compound	symmetry	system	method	remark	result
WSnTe4	P-6m2	-	LAK	-	density of states within about 0.2 eV of the Fermi energy 0.315 states/eV per atom
GaS	-	sheet, on the lattice of GaSe	GGA-PBEsol	-	EA 4.54 eV
Hf2WVO8	Cmmm	-	HSE06 hybrid DFT	-	largest atomic spin magnetic moment 2.340 Bohr magnetons
RuBi$_{2}$PbO$_{6}$	Pmm2, No. 25	under 4 GPa	r2SCAN meta-GGA	-	calculated band gap 0.00 eV
CdBr2	-	sheet	PET-MAD-S 1.6 (machine-learned potential)	-	E$_{form}$ -1.16 eV/atom
SnGeSi$_{2}$Se$_{8}$	Imm2, No. 44	-	SevenNet-l3i5 (machine-learned potential)	without LO-TO splitting	highest Γ-point phonon frequency 312 cm⁻¹
ordered GaP$_{0.5}$As$_{0.5}$	Cm, No. 8	ε_[100] = -1.5%, uniaxial	GFN1-xTB (tight binding)	-	cell volume per atom 23.0 Å³ per atom
Pb$_{2}$LaNaO$_{6}$	Amm2, No. 38	-	SevenNet-0 (machine-learned potential)	-	cell volume per atom 15.6 Å³ per atom
SnSi$_{2}$O$_{6}$	C2, No. 5	ε_[100] = -3%, uniaxial	GGA-PBEsol	without LO-TO splitting	highest Γ-point phonon frequency 1056 cm⁻¹
ZnHg$_{2}$Te$_{3}$	C2, No. 5	+2% biaxial strain parallel to (100)	GGA-PBE	-	cell volume per atom 32.7 Å³ per atom
SnHfS$_{4}$	P$\bar{3}$m1, No. 164	-	PBE+D3(BJ)	-	theoretical density 5.321 g cm⁻³; avg. NN distance r$_{NN}$ 2.561 angstrom; a 3.636 angstrom; unit-cell parameter c 11.59 angstrom; mean S-site bond distance (CN = 3) 2.561 angstrom
CsLiPb2Cl6	P4/mmm	at 6 GPa	PET-OMat-S (machine-learned potential)	-	cell volume per atom 29.9 Å³ per atom
delta′-Al$_{3}$Li	Pm$\bar{3}$m, No. 221	sheared by +6.75% between the [001] and [110] axes	CHGNet 0.3.0 (machine-learned potential)	-	strain-induced change in total energy 5.451 meV per atom; shear stress τ 1.471 GPa
PbO	-	freestanding sheet, in-plane strain: +0.5%, biaxial	DFT-LDA	-	ionization energy 4.98 eV
ordered FeSe$_{0.5}$Te$_{0.5}$	P$\bar{6}$m2, No. 187	-	r2SCAN meta-GGA	doubtful: it includes the strain energy of another functional's geometry	E$_{form}$ 0.02 eV/atom
Co$_{3}$Ir$_{3}$MoTi	P$\bar{4}$m2, No. 115	+2% biaxial strain parallel to (001)	GGA-PBE	-	cell volume per atom 13.5 Å³ per atom
ordered HgS$_{0.5}$Se$_{0.5}$	P3m1, No. 156	-	Stillinger-Weber (force field)	-	polycrystalline shear modulus in the Voigt-Reuss-Hill approximation 21.30 GPa; Young's modulus (Voigt–Reuss–Hill average) 57.09 GPa; single-crystal elastic constant C11 89.77 GPa; single-crystal elastic constant C12 46.86 GPa; single-crystal elastic constant C13 42.14 GPa; single-crystal elastic constant C33 93.58 GPa
GeC$_{5}$Si$_{2}$	Cm, No. 8	-	DFT-LDA	-	calculated band gap 1.20 eV
BiZrBaNaO$_{6}$	F$\bar{4}$3m, No. 216	-	GGA-PBE	-	a 8.412 angstrom; theoretical density 6.209 g cm⁻³; avg. NN distance r$_{NN}$ 2.270 angstrom
Ge$_{2}$Sc$_{2}$Te$_{5}$	P$\bar{3}$m1, No. 164	-	DFT-LDA	-	single-crystal elastic constant C13 21.77 GPa; single-crystal elastic constant C33 61.78 GPa; single-crystal elastic constant C44 19.97 GPa
TiNbCo4Al2	P-4m2	-	GGA-PBEsol	doubtful: the average over energy may be far from the value at the Fermi level itself, and can even change the other way	density of states within about 0.2 eV of the Fermi energy 0.894 states/eV per atom
HfZrO4	P21	+2.4% biaxial strain in the (001) plane	HSE06@PBE	-	calculated band gap 5.83 eV
TaTiGeSi$_{3}$	C222, No. 21	-3% biaxial strain parallel to (010)	LDA+SOC	-	density of states within about 0.4 eV of the Fermi energy 0.294 states/eV per atom
ZnCa$_{3}$F$_{8}$	Cmmm, No. 65	-	SevenNet-l3i5 (machine-learned potential)	-	E$_{form}$ -3.53 eV/atom
MoZnSr$_{2}$O$_{6}$	Fm$\bar{3}$m, No. 225	ε_[001] = -1%, uniaxial	GGA-PBE	-	calculated direct band gap 2.333 eV
Mg$_{6}$Cd$_{2}$S$_{5}$Se$_{3}$	P3m1, No. 156	-1.5% biaxial strain parallel to (0001)	GGA-PBEsol	-	strain along the (0001) plane normal 1.364 %
PbCdSSe	Cm, No. 8	-	GGA-PBE	-	theoretical density 5.866 g cm⁻³; avg. NN distance r$_{NN}$ 2.665 angstrom; a 19.20 angstrom; lattice constant b 4.328 angstrom; unit-cell parameter c 9.367 angstrom; β (conventional cell) 110.0 deg
ordered W$_{0.5}$Mo$_{0.5}$Se$_{2}$	-	freestanding sheet	GGA-PBE	-	avg. NN distance r$_{NN}$ 2.543 angstrom; thickness t measured between outermost atomic centres 3.349 angstrom; a 3.319 angstrom; lattice constant b 5.750 angstrom; mean Se-site bond distance (CN = 3) 2.544 angstrom
MoW$_{2}$Ta$_{2}$	I4mm, No. 107	+2% biaxial strain parallel to (001)	PET-OMat-S (machine-learned potential)	-	cell volume per atom 17.2 Å³ per atom
antiperovskite Ca3PbO	Pm-3m	+1% uniaxial strain along [110]	GGA-PBEsol	without LO-TO splitting	highest Γ-point phonon frequency 289 cm⁻¹
SnGe$_{6}$C	P3m1, No. 156	-	r2SCAN meta-GGA	-	E$_{form}$ 0.25 eV/atom
ordered BaSi$_{1.5}$Ge$_{0.5}$	C222, No. 21	-	GGA-PBEsol	-	cell volume per atom 25.5 Å³ per atom